compound & case & functional & remark & segregation energy relative to the equivalent site in bulk RuAl (negative if bound), most stable site [eV] \\
\hline
interstitial C at the Σ9 (221)[1-10] symmetric tilt grain boundary in CsCl-type RuAl & 1.25 solute atoms per nm² & RPBE & not checked against measurements & -0.87 \\